First-principles data

formula  case  functional  remark  Et − Ev (+2/0), Si₀.₅Ge₀.₅ [eV]
regular Si-Si bond with added 2 F near the interface of SiO2 on relaxed Si0.5Ge0.5(001)  at a depth of 0.7 Å in the Si₀.₅Ge₀.₅ from interface 2  DFT-HSE06  one site in one model; one charge is only metastable; this method missed its lab check  -0.74